crystal  symmetry  functional  remark  energy of mixing ΔE_mix (reference states: SrAgZn and SrCuZn, both in space group P-62m) [meV atom⁻¹]
Sr6Cu5AgZn6  P-6  r²SCAN+D3(BJ)  doubtful: the cell and its end members may not have kept one structure  -1.103
Sr3Cu2AgZn3  P-62c  HSE06  doubtful: it includes the strain energy of another functional's geometry  0.761